Simulation summary

r2SCAN+rVV10 gives TlAuCl2 [I4/mcm] a bulk modulus K of 24 GPa. r²SCAN predicts that ScMo2B4 [Immm] has a bulk modulus K of 273 GPa. r²SCAN predicts that Sm2ReMnB4 [P21/m] has a bulk modulus K of 147 GPa. GGA-PBE gives hexagonal Laves phase WBe2 a bulk modulus K of 219 GPa.